SiO2 (amorphous, 4.1 surface OH per nm²), adsorbed product of the step O-H* + SiMe3(OEt) → O-SiMe2(OEt)* + CH4, coverage 0.69 per nm² / r²SCAN on r²SCAN+rVV10 geometries (remark: one small patch, and a learned potential made the glass; the surface is metastable, as it has a lower form; the product may have lower forms) / ΔVL on adsorption with respect to the adsorbate-free substrate: -0.18 eV